Calculated properties

Q: What does DD-PBE0 on HSE06 geometries give for substitutional Y in diamond-cubic Ge (at the measured lattice, charge 0, spin 1/2, about C3v symmetry, nucleus: Ge with 4 Ge at 2.46 to 2.52 Å, 2.52 Å from the atom with the most spin, mean of 3 alike) (remark: this charge is never the stable one; probably depends on the cell's size; sensitive to the k-mesh; the isotropic part lacks core polarization)?
A: The ⁷³Ge isotropic HF parameter a is -10.4 MHz and the ⁷³Ge axial hyperfine parameter b (defined by A∥ = a + 2b) is -1.36 MHz.

Q: What does r²SCAN on HSE06 geometries give for N at the O position adjacent to N at the O position in rutile GeO2 [P4_2/mnm] (charge -1, spin 1/2, about C1 symmetry, nucleus: Ge with 5 O at 1.89 to 1.90 Å and 1 N at 1.92 Å, 1.92 Å from the atom with the most spin) (remark: the isotropic part lacks core polarization)?
A: The ⁷³Ge isotropic HF parameter a is 14.6 MHz and the ⁷³Ge axial hyperfine parameter b (defined by A∥ = a + 2b) is 0.46 MHz.